{"compound": "Ti4ZnSiC2", "space_group": "P-6m2", "method": "rSCAN", "electronic DOS in a window of about ±0.2 eV centered on the Fermi energy [states/eV per atom]": 0.438}
{"compound": "YPdZn4", "space_group": "R3m", "method": "HSE06", "electronic DOS in a window of about ±0.2 eV centered on the Fermi energy [states/eV per atom]": 0.467}
{"compound": "YVCu2Te4", "space_group": "P2/m", "method": "AM05", "electronic DOS in a window of about ±0.2 eV centered on the Fermi energy [states/eV per atom]": 0.585, "spin polarization P close to the Fermi level [%]": 83.84, "maximum site-projected spin moment [μ_B]": 2.188}
{"compound": "SrAuIn2Ge", "space_group": "I4mm", "system": "+1% uniaxial strain parallel to [110]", "method": "rVV10", "electronic DOS in a window of about ±0.2 eV centered on the Fermi energy [states/eV per atom]": 0.293, "strain-induced change in total energy [meV atom⁻¹]": 0.435, "uniaxial normal stress (compression negative) [GPa]": 0.581}
{"compound": "AlB3P2As2", "space_group": "P3m1", "system": "(0001) plane strained biaxially by +1%", "method": "revTPSS", "electronic DOS in a window of about ±0.2 eV centered on the Fermi energy [states/eV per atom]": 0.117}
{"compound": "Pt5SiP", "space_group": "P4/mmm", "method": "r2SCAN+rVV10", "electronic DOS in a window of about ±0.2 eV centered on the Fermi energy [states/eV per atom]": 0.385}
{"compound": "Nb3Pd", "space_group": "Pm-3n", "method": "r2SCAN", "electronic DOS in a window of about ±0.2 eV centered on the Fermi energy [states/eV per atom]": 1.116}
{"compound": "BaPt2Cd", "space_group": "R-3m", "method": "rMS-RPBEl", "electronic DOS in a window of about ±0.2 eV centered on the Fermi energy [states/eV per atom]": 0.477, "mean Fermi velocity ⟨v_F⟩ [10⁵ m/s]": 6.635}
{"compound": "Mn2AlGe", "space_group": "I4mm", "method": "r2SCAN+rVV10", "remark": "doubtful: the average over energy may be far from the value at the Fermi level itself, and can even change the other way", "electronic DOS in a window of about ±0.2 eV centered on the Fermi energy [states/eV per atom]": 0.581}
{"compound": "TaPt2SSe5", "space_group": "P3m1", "system": "P = 3 GPa", "method": "rVV10", "electronic DOS in a window of about ±0.2 eV centered on the Fermi energy [states/eV per atom]": 0.330}
{"compound": "AgGeBi", "space_group": "P3m1", "method": "HSE03+SOC", "electronic DOS in a window of about ±0.2 eV centered on the Fermi energy [states/eV per atom]": 0.343, "mean Fermi velocity ⟨v_F⟩ [10⁵ m/s]": 8.527}
{"compound": "SrAg2Al3", "space_group": "P6/mmm", "method": "SG4", "electronic DOS in a window of about ±0.2 eV centered on the Fermi energy [states/eV per atom]": 0.294, "G_VRH [GPa]": 49.44, "Young's modulus E in the Hill approximation [GPa]": 122.0, "C11 [GPa]": 131.2, "C12 [GPa]": 39.54, "C13 [GPa]": 47.38}